Crystal & Case & Functional & Remark & Result \\
\hline
InGaZnO$_4$ in the amorphous state & O atom (bonded to 1 In and 2 Ga; 3.51 Å from the defect) at interstitial H (charge -1; as a hydroxyl; nearest metals Ga at 2.6 Å, Zn at 2.6 Å, Zn at 2.8 Å, In at 2.9 Å and In at 3.1 Å) & DFT (r2SCAN) & such values missed their lab check; a learned potential made the glass; metals trap two of the electrons, and in HSE06 such forms are almost never as stable as charge +1 & NQCC C_Q for ¹⁷O 4.61 MHz; quadrupolar asymmetry parameter η$_Q$ 0.55 \\
water attack on SiH(SiH$_3$)$_2$-H (a cluster analogue of silicon) with Si–H bond rupture in aqueous media & 2 further explicit waters, in pure water, direct path with no adduct & LC-ωPBE-D3(BJ)/SMD//B3LYP-D4 & this method missed its lab check & ΔG(separated reactants → reactant complex) at 25 °C 24.7 kJ/mol; transition-state Gibbs energy with respect to the separated reactants at 25 °C (Si-O bond forming, Si-H bond breaking, 3 hydrogen transfers) 148.6 kJ/mol; Gibbs free energy of the product complex relative to the separated reactants at 25 °C -23.4 kJ/mol \\
a free-standing (101) film of 6 cation layers cut from tetragonal (P42/nmc) ZrO2 & indexed on a 3.6 × 3.6 × 5.2 Å cell, bare, doped with 2 Gd for Zr and 1 O vacancy per 45 Å² cell, dopants in the second cation layer & r2SCAN+rVV10 & not checked against measurements & solution energy with chemical potentials set by bixbyite-type Gd$_2$O$_3$ and m-ZrO$_2$ -0.594 eV per Gd; change in the vacuum level difference across the slab relative to the undoped slab (surface closer to the dopants minus surface farther away) -1.07 eV \\
the reaction Rh(CH2CHCH2)2* → Rh(CH2CHCH2)(CH2CCH2)* + H* on Si-terminated MnP-type RhSi(011) (axes b < a < c) & - & harmonic transition-state theory on r2SCAN+rVV10//rev-vdW-DF2 & the same calculation in rev-vdW-DF2 missed its lab check on barriers; the barrier may be too low, as DFT didn't follow the whole path & log10 k$_{fwd}$ (s⁻¹) at 200 °C 2.5; log10 k$_{fwd}$ (s⁻¹) at 300 °C 4.4; log10 k$_{fwd}$ (s⁻¹) at 400 °C 5.8; log10 k$_b$ (s⁻¹ per site, unit coverages) at 300 °C 2.3 \\
polycrystalline face-centred cubic Au wire with a 1-nm nonconductive liner & trench twice as deep as wide, 295 K, diffuse walls, grain length three times the conductor's width & LAK + a Boltzmann-Landauer line model & not checked against measurements; some of the line model's inputs missed their lab checks; the functionals differ widely on the bulk resistivity; the grain boundaries' resistance may not be converged; the grain boundaries' resistance may depend on the cell & R/L (w$_{trench}$ = 12 nm) 504 Ω/μm \\
hydrogenated amorphous silicon nitride (a-SiN:H, 20 at.% H, Si$_{44}$N$_{62}$H$_{26}$ supercell) & reaction Si-N + HF → Si-F + H-N of one molecule with one Si-N bond, at one 1.78 Å bond picked for a low transition state, with the attacked Si bonded to 4 N, and the leaving N to 1 H and 2 Si at angles of 112° and 133° to the bond & transition-state theory on r2SCAN+rVV10 & not checked against measurements; the glass is a bond-switching model; the highest of 2 saddles; the attacked bond doesn't fully break; a higher saddle may lie on the way; no tunnelling or back reaction & log10 of the attempt frequency in s⁻¹ at 900 °C, including the zero-point energy factor 12.1 \\
pair of neutral Au atoms in vacuum & lowest electronic state found, the interaction energy over the bare nuclei's repulsion & scalar-relativistic r2SCAN & not checked against measurements & screening function of the repulsive pair potential at 1.6 Å 0.000428; screening function of the repulsive pair potential at 1.8 Å 0.000157; screening function of the repulsive pair potential at 2 Å 2.17e-05; screening function of the repulsive pair potential at 2.2 Å -4.01e-05; screening function of the repulsive pair potential at 2.4 Å -6.37e-05 \\
gas-phase dissociative ionization e⁻ + CF2=CH → CF2 + CH⁺ + 2 e⁻ & parent molecule: 2,2-difluorovinyl radical & r2SCAN-D4//ωB97X-D3(BJ) & not checked against measurements & thermochemical threshold at 0 K 16.32 eV \\